DFT results

O-site Cl in amorphous In-Ga mixed oxide ([In]:[Ga] = 2:1), E_F = E_C, relative to ½Cl₂ and ½O₂, O site with In neighbors at 2.08, 2.14, 2.15 and 2.40 Å in the pristine host by r2SCAN (remark: a learned potential made the glass; not checked against measurements; one site in one model) -> energy of formation for charge state +1 2.00 eV
4H-SiC, molybdenum interstitial by G₀W₀@r²SCAN + r²SCAN relaxation energies (remark: a lower state may be missing; less sure for a partly filled d or f shell; the host's gap may be too narrow; not converged with the cell's size; not checked against measurements) -> trap level E_t − E_v (2+/1+) 1.05 eV, trap level E_t − E_v (1+/0) 2.02 eV